Calculated properties

We ran PBE on the (110) surface of CsCl-type RuSi (Pm-3m) (12.5 Å film) and found that its WF is 4.95 eV. When the (11-20) surface of Al2AsSb (R3m) (12.7 Å film) is calculated with PBE, the average nearest-neighbor distance ⟨d_NN⟩ is 2.526 Å, the z_max − z_min of the slab's atomic positions is 11.52 Å and the minimum nearest-neighbour distance is 2.451 Å. When a free-standing 2D crystal of 1T-hafnium(IV) sulfide (3-layer slab) is calculated with PBE+D3(BJ), the average nearest-neighbor distance ⟨d_NN⟩ is 2.543 Å, the vertical height h between the lowest and highest atoms is 14.47 Å and the average layer-to-layer distance is 5.776 Å. When the (100) surface of Si3CSn2 (Imm2) (11.2 Å film) is calculated with r2SCAN, the IP is 4.80 eV. We ran PET-MAD-S 1.6+D3(BJ) (machine-learned potential) on the (112̄0) face of SrMg₂Bi₂ (P3̄m1) (4.8 Å thick film) and found that its surface energy γ is 0.65 J/m2. We ran PBEsol on a neutral Sb-on-Al antisite defect (Sb_Al) (next to 3 As and 1 Sb) in Al₅PAs₂Sb₂ (Cm) (30-site supercell, all Δμ = 0 relative to the elemental phases) (remark: doubtful: it includes the strain energy of another functional's geometry) and found that its E_f is 2.01 eV. As measured, ZrS2 (P-3m1) has a formation enthalpy of -135.3 kcal/mol, or -1.956 eV/atom (298 K). When ZrS2 (P63mc) is calculated with LDA (remark: doubtful: it includes the strain energy of another functional's geometry), the formation energy from the elements is -1.68 eV atom⁻¹. We ran PBEsol on the (112̄0) face of MgZnO₂ (P3m1) (4.9 Å thick film) and found that its electron affinity is 3.48 eV.